PbHgSe2 (C2/m) by r²SCAN -> average distance from the Se site to its 6 nearest neighbors 2.983 Å
Mn<sub>3</sub>SeO<sub>8</sub> (P2) by r²SCAN (remark: not the ground state) -> average distance from the Se site to its 6 nearest neighbors 1.977 Å
ordered Mg<sub>0.2</sub>Cd<sub>0.4</sub>Hg<sub>0.4</sub>Se (C2/m) by r²SCAN -> average distance from the Se site to its 6 nearest neighbors 2.846 Å
PbSn<sub>5</sub>Se<sub>6</sub> (C2/m) by r²SCAN -> average distance from the Se site to its 6 nearest neighbors 3.024 Å